* bare Ru(0001) as against amorphous SiO2 with 4.1 × 10¹⁴ OH/cm², initial uptake of tetrakis(dimethylamido)titanium after the inhibitor aniline (100 Pa; a full layer wherever it stays), partial pressure of the precursor: 10 Pa: transition-state theory on r2SCAN+rVV10 (no better than guessing on published processes) (remark: this method missed its lab check on sticking probabilities; first steps on ideal surfaces, not a film's selectivity; one patch of a glass that a learned potential made; the slab has a lower form; this approach missed its lab check on selectivity; uptake on Ru(0001) may be too high; uptake on SiO2 may be too high) log10 of the uptake rate on Ru(0001) over that on SiO2 (150 °C) -5.7, log10 of the uptake rate on Ru(0001) over that on SiO2 (250 °C) -6.7, log10 of the uptake rate on Ru(0001) over that on SiO2 (350 °C) -6.7